Calculated properties

crystal  space group  method  result
BiLa4OSn  Cmcm  r2SCAN+rVV10  average QTAIM atomic volume of La 25.9 Å^3; average QTAIM atomic volume of Sn 45.1 Å^3; average QTAIM atomic volume of Bi 45.8 Å^3; average QTAIM atomic volume of O 13.0 Å^3
Br2Cl5Cu2Tl3  I4/mmm  r2SCAN+U+rVV10  average QTAIM atomic volume of Tl 29.0 Å^3; average QTAIM atomic volume of Cu 10.5 Å^3; average QTAIM atomic volume of Br 35.5 Å^3; average QTAIM atomic volume of Cl 23.8 Å^3
In5MgSn  P4/mmm  DFT-r2SCAN  average QTAIM atomic volume of Mg 8.6 Å^3; average QTAIM atomic volume of In 29.1 Å^3; average QTAIM atomic volume of Sn 31.6 Å^3
Au5Bi4Pd  I4  DFT-r2SCAN  average QTAIM atomic volume of Pd 17.5 Å^3; average QTAIM atomic volume of Au 22.8 Å^3; average QTAIM atomic volume of Bi 24.4 Å^3
Bi5MnNd3  P63/mcm  r2SCAN+rVV10  average QTAIM atomic volume of Nd 22.1 Å^3; average QTAIM atomic volume of Mn 15.0 Å^3; average QTAIM atomic volume of Bi 35.3 Å^3
CsHoS4Si  P212121  r2SCAN+rVV10  average QTAIM atomic volume of Cs 38.0 Å^3; average QTAIM atomic volume of Ho 15.3 Å^3; average QTAIM atomic volume of Si 5.3 Å^3; average QTAIM atomic volume of S 31.1 Å^3
La3Ni2Si3  Cmcm  DFT-r2SCAN  average QTAIM atomic volume of La 23.3 Å^3; average QTAIM atomic volume of Ni 16.6 Å^3; average QTAIM atomic volume of Si 22.0 Å^3
Fe4RuTa  F-43m  DFT-r2SCAN  average QTAIM atomic volume of Ta 14.2 Å^3; average QTAIM atomic volume of Fe 11.6 Å^3; average QTAIM atomic volume of Ru 17.5 Å^3
Mg6GaSn  P4/mmm  DFT-r2SCAN  average QTAIM atomic volume of Mg 10.1 Å^3; average QTAIM atomic volume of Ga 53.8 Å^3; average QTAIM atomic volume of Sn 55.3 Å^3
KO3PbRb  C2/c  DFT-r2SCAN  average QTAIM atomic volume of Rb 27.5 Å^3; average QTAIM atomic volume of K 19.5 Å^3; average QTAIM atomic volume of Pb 17.5 Å^3; average QTAIM atomic volume of O 18.0 Å^3
Ga4HfTi3  Pmma  DFT-r2SCAN  average QTAIM atomic volume of Hf 16.3 Å^3; average QTAIM atomic volume of Ti 12.1 Å^3; average QTAIM atomic volume of Ga 19.3 Å^3
Cl5CsHgTl2  I4/mcm  r2SCAN+rVV10  average QTAIM atomic volume of Cs 35.5 Å^3; average QTAIM atomic volume of Tl 29.2 Å^3; average QTAIM atomic volume of Hg 23.5 Å^3; average QTAIM atomic volume of Cl 30.3 Å^3
BaCo2Si2  I4/mmm  DFT-r2SCAN  average QTAIM atomic volume of Ba 25.5 Å^3; average QTAIM atomic volume of Co 15.1 Å^3; average QTAIM atomic volume of Si 18.9 Å^3
BiCs3F8  P63mc  DFT-r2SCAN  average QTAIM atomic volume of Cs 35.2 Å^3; average QTAIM atomic volume of Bi 11.6 Å^3; average QTAIM atomic volume of F 16.5 Å^3
C10H17NO  P-1  r2SCAN+rVV10  average QTAIM atomic volume of C 8.7 Å^3; average QTAIM atomic volume of H 6.3 Å^3; average QTAIM atomic volume of O 16.2 Å^3; average QTAIM atomic volume of N 13.0 Å^3
MgO6Sr2Ta  Fm-3m  DFT-r2SCAN  average QTAIM atomic volume of Sr 16.4 Å^3; average QTAIM atomic volume of Mg 4.3 Å^3; average QTAIM atomic volume of Ta 8.6 Å^3; average QTAIM atomic volume of O 13.8 Å^3
La3NiPt  P21/m  DFT-r2SCAN  average QTAIM atomic volume of La 26.9 Å^3; average QTAIM atomic volume of Ni 21.4 Å^3; average QTAIM atomic volume of Pt 33.5 Å^3
BaBrCaP  R3m  r2SCAN+rVV10  average QTAIM atomic volume of Ba 28.8 Å^3; average QTAIM atomic volume of Ca 15.2 Å^3; average QTAIM atomic volume of P 40.6 Å^3; average QTAIM atomic volume of Br 41.6 Å^3
niobium tin carbide MAX phase  -  DFT-r2SCAN  average QTAIM atomic volume of Nb 13.9 Å^3; average QTAIM atomic volume of Sn 24.3 Å^3; average QTAIM atomic volume of C 11.6 Å^3
Hf5La  P-62m  DFT-r2SCAN  average QTAIM atomic volume of La 24.3 Å^3; average QTAIM atomic volume of Hf 24.3 Å^3
Au7Sc2Zn12  P-3  DFT-r2SCAN  average QTAIM atomic volume of Sc 11.4 Å^3; average QTAIM atomic volume of Au 23.0 Å^3; average QTAIM atomic volume of Zn 13.6 Å^3
Ba2In5SnSr3  P-6m2  DFT-r2SCAN  average QTAIM atomic volume of Ba 33.5 Å^3; average QTAIM atomic volume of Sr 23.0 Å^3; average QTAIM atomic volume of In 34.4 Å^3; average QTAIM atomic volume of Sn 67.8 Å^3
In2CrCl4  I4/mmm  r2SCAN+U+rVV10  average QTAIM atomic volume of In 31.0 Å^3; average QTAIM atomic volume of Cr 10.7 Å^3; average QTAIM atomic volume of Cl 28.9 Å^3
La2NiSn3  Cm  DFT-r2SCAN  average QTAIM atomic volume of La 24.6 Å^3; average QTAIM atomic volume of Ni 18.7 Å^3; average QTAIM atomic volume of Sn 29.2 Å^3